First-principles data

Calculations on Zn substituting for Ga in ScAuGa (P-62m) (dopant: Zn, 16.7%) with r²SCAN+SOC (remark: doubtful) yield an electronic density of states near the Fermi level (within about 0.4 eV) of 0.324 states/eV per atom.